Calculated properties

compound & system & method & remark & ¹⁷O quadrupole coupling constant (C_Q) [MHz] \\
\hline
amorphous indium-gallium oxide (2:1 In:Ga) & O atom (bonded to 1 In and 2 Ga at 1.83 to 2.25 Å), defect-free, quenched sample 8 & LAK on r²SCAN geometries & such values missed their lab check; a learned potential made the glass & 5.15 \\